compound; method; remark; result
Ir(C2H4) adsorbed on the Ir (111) facet; rev-vdW-DF2; this method missed its lab check; formation energy w.r.t. Ir(s) + CH4(g) + H2(g) 2.12 eV
the reaction NH* + O* → OH* + N* on Si-terminated TaSi2(10-12); harmonic transition-state theory on RPBE//rev-vdW-DF2; the surface itself rearranges; "base-10 logarithm of the per-site forward rate constant in s⁻¹ at 200 °C and unit coverages 1.7; base-10 logarithm of the per-site forward rate constant in s⁻¹ at 300 °C and unit coverages 3.7; base-10 logarithm of the per-site forward rate constant in s⁻¹ at 400 °C and unit coverages 5.1; log10(k_rev/s⁻¹) at 300 °C, per site at unit coverages 10.8"